Calculated properties

With DFT (r2SCAN), we obtain for TmRhGe (Pnma) a blueshift of the highest-frequency Raman-active mode under 1% linear compression of 12.8 cm-1.

Calculations on CaCuSn (P63/mmc) with DFT (r2SCAN) yield a total magnetic moment per atom of 0.00 μ_B/atom.

With a calculation of effective masses (r2SCAN on HSE06's structure, without spin-orbit coupling), we obtain for Mg3MoO6 (R-3) an energy separation between the highest and second-highest valence bands at the VBM k-point of 0.31 eV.

With DFT (r2SCAN), we obtain for a (001)-oriented surface of LiHfPd (P4/nmm) a WF of 2.46 eV.

With DFT (r2SCAN), we obtain for Sr4In3Ge (Amm2) a density ρ of 4.64 g/cm^3, a decomposition energy (negative if stable) of 12 meV/atom, an atomisation energy per atom of 2.89 eV per atom and a DOS(E_F) of 0.10 per eV per atom.

Calculations on nickel(II) orthosilicate (Fd-3m) with DFT (r2SCAN) yield a ΔE (1st peak − 1st inflection point) of 0.4 eV.

Calculations on Ag2Al2TeSe3 (C2) with r2SCAN with independent particles and HSE06's gap, at long wavelengths yield a long-wavelength birefringence in the independent-particle approximation of 0.071 and a zero-frequency IPA refractive index n(0) of 2.51.

Calculations on wurtzite boron phosphide with a photodiode's simulation (drift-diffusion, with HSE06's gap and carriers and r2SCAN+rVV10's spectrum) (remark: for evenly absorbed light, since the calculation absorbs none) yield a photodetector bandwidth of 165.72 GHz and a photocurrent density at saturation of 73785.9 A/cm².

Calculations on Rb2FeF4 (I4/mmm) with HSE06 with independent particles, at long wavelengths yield a long-wavelength birefringence in the independent-particle approximation with HSE06 bands of 0.000 and an independent-particle refractive index n(λ → ∞) from the HSE06 band structure of 1.46.

Calculations on Y3MgO (Pm-3m) with DFT (r2SCAN) yield a bulk modulus B of 74 GPa.

Calculations on La3Co2TlSn6 (Cmmm) with r2SCAN+rVV10 yield a shear modulus of elasticity of 44 GPa and a Young's modulus of 109 GPa.

Calculations on Y2MgSi2 (P4/mbm) with DFT (r2SCAN) yield a ρ(300 K) for 8 nm × 8 nm wire (r2SCAN, SOC-corrected where applicable) of 38.6 uOhm cm, an electron transport relaxation time τ_tr at room temperature (Drude model, r2SCAN, incl. any SOC correction) of 19.4 fs, a Ziman resistivity ρ_e-ph at T = 77 K (r²SCAN plus SOC correction, if any) of 3.66 uOhm cm, a Drude plasma energy at the r2SCAN level, with any correction for the spin-orbit interaction of 2.74 eV, a phonon-limited (1/ρ)(dρ/dT) at room temperature of 0.388 % per K and a ratio of worst-direction to best-direction resistivity in r2SCAN, after any SOC correction of 1.73.

With MPB, on r2SCAN with the gap of HSE06, we obtain for lithium calcium germanate (I-42m) a short-wavelength limit of anomalous group-velocity dispersion in a waveguide of 631 nm.

With AMSET without the carriers' screening of phonons (r2SCAN's bands fitted to HSE06's, with spin-orbit coupling), we obtain for Y2TeSe2 (Immm) a relative contribution of polar optical phonons to hole scattering in the pure crystal at 600 K of 98 %, a p-type power factor anisotropy at 600 K (AMSET, best-axis peak over worst-axis value at the same doping) of 5.3, a (S²σ)_max for hole doping along the highest-PF axis (AMSET, T = 600 K) of 8.9 μW/(cm K²), an AMSET electrical conductivity at 600 K for a hole concentration of 10¹⁹ cm⁻³ of 16 S/cm and a hole drift mobility μ computed using AMSET at a carrier density of 10¹⁹ cm⁻³ and 600 K of 10 cm²/Vs.

Calculations on Na4GaAl2Ge3O12Br (Cc) with DFT (r2SCAN) yield a shear modulus of elasticity of 23 GPa and a Young's modulus of 61 GPa.

Calculations on Mg3ZnTe4 (P-43m) with r2SCAN+rVV10, from the elastic constants yield a polycrystalline longitudinal sound velocity of 3.83 km s⁻¹, a polycrystalline transverse sound velocity of 1.89 km s⁻¹ and a Debye characteristic temperature from elastic data of 197 K.